Computed values

Formula; Case; Method; Remark; Result
iPr-amd adsorbed on Al/Ni-terminated NiAl(110); iPr-amd: N,N'-diisopropylacetamidinate; rev-vdW-DF2; -; "smallest bond length between N of the adsorbate and Al of the surface 1.97 Å; longest intra-adsorbate C-C bond length 1.53 Å; longest intra-adsorbate C-N bond length 1.48 Å"
N2 adsorption complex on OH-covered amorphous Al2O3, with 7.2 OH groups/nm²; adsorbed as the whole molecule, 0.90 per square nanometre; r2SCAN+rVV10; "one small patch, and a learned potential made the glass; the surface is metastable, as it has a lower form"; "shortest N_ads–Al_surf bond distance 2.39 Å; largest N-N bond length change upon adsorption -0.001 Å"